DFT results

monoclinic MoRe2S5Te [Cm, No. 8] by revTPSS (remark: doubtful: it includes the strain energy of another functional's geometry) → enthalpy of mixing ΔH_mix from the Cm end members Mo3S5Te and Re3S5Te 9.122 meV atom⁻¹